Calculated properties

W substituting for Cu at the (101)[010] symmetric tilt grain boundary in θ-CuAl2 (1.08 solute atoms per nm²) was studied in PBEsol (remark: not checked against measurements; a lower structure of the clean boundary exists), where its most-stable-site segregation energy, bulk CuAl$_{2}$ same-site reference, negative when bound equals -0.10 eV.